DFT results

Ta6Cr2MoCo3 [Immm] was studied in r2SCAN+rVV10, where its average volume per atom equals 14.7 Å3/atom. Within DFT (PBEsol), Na4AuBr3 [Cmmm] is found to have a lowest optical phonon frequency at Γ (imaginary shown as negative) of 33.48 1/cm, an orientationally averaged electronic relative permittivity εr,∞ of 3.627 and a n∞ (orientational average) of 1.905. Within TM, CdGaAlSSe3 [P1] (+2% biaxial strain in the (001) plane, other dimensions held) is found to have a computed band gap of 2.18 eV. Within PBEsol+D3, InAl4P5 [R3m] (at 4.5 GPa) is found to have an average volume per atom of 20.3 Å3/atom. Within PBEsol+D4+SOC, GaB2NSb2 [P3m1] is found to have a DOS near EF (about ±0.2 eV) of 0.079 states/eV per atom. Cs2SrMg2S4 [C2/m] (+1.6% biaxial strain in the (001) plane) was studied in DFT (PBEsol), where its lowest optical phonon frequency at Γ (imaginary shown as negative) equals 37.12 1/cm. Within hybrid DFT (HSE06), HfPt2Si2 [I4/mmm] (remark: without LO-TO splitting) is found to have a maximum zone-center phonon frequency (no LO-TO splitting) of 558 1/cm. Within DFT (PBEsol), CsYS2 [P63/mmc] is found to have a unit-cell parameter a of 4.034 angstrom, a length of lattice vector c of 15.82 angstrom, a crystal density of 4.259 g cm⁻³ and a nearest-neighbor distance averaged over all atoms of 2.914 angstrom. BaAu2 [P6/mmm] was studied in SCAN (remark: doubtful), where its DOS near EF (about ±0.2 eV) equals 0.338 states/eV per atom and its Fermi-surface average of vF equals 6.056 10⁵ m/s. Within r2SCAN+D3(BJ), V3S2 [I4/mmm] is found to have a lowest optical phonon frequency at Γ (imaginary shown as negative) of 85.21 1/cm. In4GaAlAs6 [P3m1] was studied in hybrid DFT (HSE06), where its computed band gap equals 0.61 eV. Tl2CdPbBr6 [R3] was studied in SevenNet-l3i5 (machine-learned potential), where its ΔEf equals -0.97 eV per atom. Al6AsN5 [P31m] was studied in DFT (PBEsol) (remark: doubtful), where its harmonic average of the effective mass of holes over crystal directions equals 1.605 m_0. La4Cu3Ge [Pmm2] was studied in HISS, where its average volume per atom equals 26.3 Å3/atom. Cs2Rb2BeP2 [R-3m] was studied in DFT (r2SCAN), where its total (electronic + ionic) dielectric constant equals 8.6. YAu2Ga3 [P6/mmm] was studied in DFT (PBEsol), where its ab-plane ρ × λ equals 12.97 10⁻¹⁶ Ω m², its product of resistivity and electron mean free path along the c direction equals 13.55 10⁻¹⁶ Ω m², its Hill-averaged Poisson ratio equals 0.377, its longitudinal wave velocity of the polycrystalline aggregate equals 3.669 km s⁻¹, its polycrystalline shear wave velocity equals 1.631 km s⁻¹ and its Debye characteristic temperature from elastic data equals 207.4 K. KTl2TaO4 [Cm] was studied in N12, where its ΔEf equals -1.81 eV per atom. Hg3SeTe2 [Imm2] was studied in PET-OMAD-S+D3(BJ) (machine-learned potential), where its average volume per atom equals 31.4 Å3/atom. Within DFT (r2SCAN), NiZrO3 [R-3] is found to have an average volume per atom of 11.4 Å3/atom. Fe3Si [Fm-3m] (-2.4% uniaxial strain along [001], other dimensions held) was studied in DFT (PBEsol) (remark: without LO-TO splitting), where its maximum zone-center phonon frequency (no LO-TO splitting) equals 367 1/cm. Within DFT (r2SCAN), Cu2As [P4/nmm] (remark: without LO-TO splitting) is found to have a maximum zone-center phonon frequency (no LO-TO splitting) of 229 1/cm. Within DFT (PBEsol), ZrPbTeSe6 [Cm] (remark: doubtful: the cell and its end members may not have kept one structure) is found to have an E_mix (ref. Pb2TeSe6 and Zr2TeSe6, both C2/m) of 66.14 meV/atom. TaMnIrAl [F-43m] (+1.5% uniaxial strain along [111]) was studied in BLYP (remark: doubtful: the gap is so narrow that the bands may be crossed or inverted), where its computed band gap equals 0.04 eV. Within DFT (r2SCAN), Hg4SiGe3Te4 [P3m1] (-2.25% biaxial strain in the (0001) plane, other dimensions held) (remark: doubtful) is found to have an energy relative to the unstrained structure of 4.795 meV/atom. Within DFT (r2SCAN), Ir3In2Al [P4/mmm] (+3.6% biaxial strain in the (001) plane) is found to have a unit-cell parameter a of 3.126 angstrom, a length of lattice vector c of 9.849 angstrom, a crystal density of 14.38 g cm⁻³, a nearest-neighbor distance averaged over all atoms of 2.718 angstrom, a distance from aluminum to the closest atom in its first coordination shell of 2.637 angstrom and a maximum distance from Al to its first-shell neighbors of 2.637 angstrom. Within SCAN+rVV10, Ge3C [R3m] is found to have an average volume per atom of 17.0 Å3/atom. LaTi2CoIr [Cmcm] was studied in r2SCAN+rVV10, where its average volume per atom equals 18.6 Å3/atom. Within optPBE-vdW, Sc2TiInN [P4/mmm] (remark: doubtful: the cell and its end members may not have kept one structure) is found to have an E_mix (ref. Ti3InN and Sc3InN, both Pm-3m) of 23.84 meV/atom. MnGaSi [I4/mmm] (-1% biaxial strain in the (001) plane) was studied in DFT (PBEsol) (remark: without LO-TO splitting), where its maximum zone-center phonon frequency (no LO-TO splitting) equals 468 1/cm. Within SevenNet-l3i5 (machine-learned potential), Lu2ZnIn [P4/mmm] (remark: doubtful: it relaxed to a cell whose proportions differ from the given one's by over 8%) is found to have a maximum zone-centre vibrational frequency of the computational cell of 132.1 1/cm. Within PET-MAD-S 1.6 (machine-learned potential), Hf2Si2TeSe [P4mm] is found to have an average volume per atom of 20.7 Å3/atom. Within DFT (r2SCAN), NbIrP [P-62m] is found to have a ρph(300 K) in the ab plane of 217.6 uOhm cm, a c-axis ρe-ph at 300 K of 185.4 uOhm cm, a λe-ph of 0.906 and an electron mean free path λ (300 K) of 1.832 nm.